Calculated properties

Task: estimate the r2SCAN+rVV10 result for the reaction Ge-O + CH3OH → Ge-OCH3 + H-O of one molecule with one Ge-O bond in amorphous GeO2 network (at one 1.77 Å bond picked for a low product, with the attacked Ge bonded to 4 O, and the leaving O to 2 Ge at an angle of 111° to the bond) (remark: a learned potential made the glass; other bonds change too; the attacked bond doesn't fully break).
Answer: ΔZPE‡ relative to the separated gas molecule and glass host -0.06 eV and ZPE(products) − ZPE(free reactant molecule) − ZPE(empty glass) 0.04 eV

Q: What does r2SCAN+rVV10 give for the reaction Si-Si + CH3OH → Si-OCH3 + H-Si of one molecule with one Si-Si bond in hydrogenated a-Si containing 10 atomic percent hydrogen (represented by H12Si108) (at one 2.43 Å bond picked for a low product, with the attacked Si bonded to 4 Si, and the leaving Si to 4 Si at angles of 62°, 91° and 119° to the bond) (remark: a learned potential made the glass; other bonds change too; some cells of the glass have a lower form; a higher saddle may lie on the way)?
A: The ΔZPE‡ relative to the separated gas molecule and glass host is -0.08 eV.

Q: What does r2SCAN+rVV10 give for the reaction N-H* + Si2Cl6 → N-Si(SiCl3)Cl2* + HCl (first ligand exchange; SiCl3 = trichlorosilyl) on Si(100)-(2×1) with one Si–NH2 and one Si–H on every dimer (same-side NH2 ordering along the row) (1.18 nm² cell)?
A: The zero-point correction to ETS − E(separated reactants) is 0.04 eV.

Q: What does r2SCAN+rVV10 give for the reaction Al-N + H2 → Al-H + H-N of one molecule with one Al-N bond in amorphous Al3O3N network (at one 1.92 Å bond picked for a low transition state, with the attacked Al bonded to 1 O and 3 N, and the leaving N to 4 Al at angles of 101°, 106° and 133° to the bond) (remark: a learned potential made the glass; other bonds change too)?
A: The ΔZPE‡ relative to the separated gas molecule and glass host is 0.16 eV and the ZPE(products) − ZPE(free reactant molecule) − ZPE(empty glass) is 0.26 eV.

Task: estimate the r2SCAN+rVV10 result for the reaction Si-C + HBr → Si-Br + H-C of one molecule with one Si-C bond in non-crystalline SiOCN with 11 atom % H (represented by Si40O40N18C10H14) (at one 1.84 Å bond picked as typical, with the attacked Si bonded to 1 O and 3 C, and the leaving C to 2 H and 2 Si at angles of 105°, 109° and 114° to the bond) (remark: the glass is a bond-switching model; the highest of 2 saddles; a higher saddle may lie on the way).
Answer: ΔZPE‡ relative to the separated gas molecule and glass host 0.12 eV

Q: What does r2SCAN+rVV10 give for the reaction Hf-O + H2S → Hf-SH + H-O of one molecule with one Hf-O bond in amorphous HfO2 (at one 2.12 Å bond picked for a low transition state, with the attacked Hf bonded to 7 O, and the leaving O to 3 Hf at angles of 103° and 141° to the bond) (remark: a learned potential made the glass; other bonds change too; the attacked bond doesn't fully break; a higher saddle may lie on the way)?
A: The ΔZPE‡ relative to the separated gas molecule and glass host is 0.04 eV.

Task: estimate the r2SCAN+rVV10 result for the reaction Si-O + H2S → Si-SH + H-O of one molecule with one Si-O bond in amorphous La2Si2O7 network (at one 1.66 Å bond picked as typical, with the attacked Si bonded to 4 O, and the leaving O to 2 Si at an angle of 118° to the bond) (remark: a learned potential made the glass; other bonds change too; the highest of 2 saddles; rough, as the saddle's unstable mode wasn't resolved; a higher saddle may lie on the way).
Answer: ΔZPE‡ relative to the separated gas molecule and glass host 0.16 eV

Task: estimate the r2SCAN+rVV10 result for the reaction Si-C + CH3OH → Si-OCH3 + H-C of one molecule with one Si-C bond in non-crystalline SiBCN with 8 atom % H (represented by Si28B24N54C8H10) (at one 1.9 Å bond picked as typical, with the attacked Si bonded to 2 N and 2 C, and the leaving C to 2 B and 2 Si at angles of 95°, 115° and 130° to the bond) (remark: the glass is a bond-switching model; other bonds change too; this glass's gap and easiest reactions may be those of defects; the attacked bond doesn't fully break).
Answer: ΔZPE‡ relative to the separated gas molecule and glass host 0.00 eV and ZPE(products) − ZPE(free reactant molecule) − ZPE(empty glass) 0.10 eV

Q: What does r2SCAN+rVV10 give for the reaction Al-O + H2S → Al-SH + H-O of one molecule with one Al-O bond in amorphous LaAlO3 network (at one 1.73 Å bond picked for a low transition state, with the attacked Al bonded to 4 O, and the leaving O to 2 Al and 1 La at angles of 114° and 138° to the bond) (remark: a learned potential made the glass; other bonds change too; the attacked bond doesn't fully break; includes a lasting rearrangement of the glass)?
A: The ΔZPE‡ relative to the separated gas molecule and glass host is 0.08 eV and the ZPE(products) − ZPE(free reactant molecule) − ZPE(empty glass) is 0.14 eV.

Q: What does r2SCAN+rVV10 give for the reaction Ge-Se + H2 → Ge-H + H-Se of one molecule with one Ge-Se bond in amorphous GeSe (at one 2.53 Å bond picked for a low transition state, with the attacked Ge bonded to 2 Se and 1 Ge, and the leaving Se to 2 Ge at an angle of 99° to the bond) (remark: a learned potential made the glass; the highest of 2 saddles; a higher saddle may lie on the way)?
A: The ΔZPE‡ relative to the separated gas molecule and glass host is 0.06 eV.

Task: estimate the r2SCAN+rVV10 result for the reaction Si-O + H2 → Si-H + H-O of one molecule with one Si-O bond in amorphous Si4O5N2 network (at one 1.69 Å bond picked for a low transition state, with the attacked Si bonded to 3 N and 1 O, and the leaving O to 2 Si at an angle of 94° to the bond) (remark: a learned potential made the glass; other bonds change too).
Answer: ΔZPE‡ relative to the separated gas molecule and glass host 0.15 eV

Task: estimate the r2SCAN+rVV10 result for the etch step (*O)2SiF2 + CF3(g) → (*O)SiF2• + *OCF3 (CF3• breaking the Si-O back bond, from the O side; once the site has reacted with 1 HF) on amorphous SiO2 with 4.1 F per nm² (at a site where one Si atom starts bonded to F at 1.56, F at 1.57, O at 1.60, O at 1.60 Å, 1.45 nm² cell) (remark: a structure isn't fully relaxed; one patch of a glass that a learned potential made; one site of one small amorphous model; the surface is metastable, as it has a lower form).
Answer: zero-point contribution to the energy of the transition state above the separated reactants -0.04 eV, ZPE correction to the adsorption energy before reaction 0.02 eV and zero-point energy correction to the reaction energy, from separated reactants to product 0.04 eV